Simulation summary

The 24 Ga atoms in amorphous InGaZnO4 of low density (5.53 g/cm³) (defect-free, quenched sample 2) was studied in r2SCAN (remark: such values missed their lab check; a learned potential made the glass), where its mean abs(C_Q) of Ga-71 over all sites equals 17.0 MHz, its mean absolute ⁷¹Ga quadrupolar coupling constant C_Q over the 18 sites coordinated by 4 O atoms equals 16.7 MHz and its mean absolute ⁷¹Ga quadrupolar coupling constant C_Q over the 6 sites coordinated by 5 O atoms equals 17.9 MHz.